formula  space group  system  functional  remark  formation energy relative to that of Cr's most stable site (extreme Mo-rich limit, where a native defect costs no energy) [eV]  formation energy relative to that of Cr's most stable site (extreme Si-rich limit, where a native defect costs no energy) [eV]  formation energy relative to that of Cr's most stable site (chemical potentials midway between their two extremes) [eV]
tetragonal MoSi2  I4/mmm  Cr_Si  PBEsol  not checked against measurements  0.00  6.97  2.65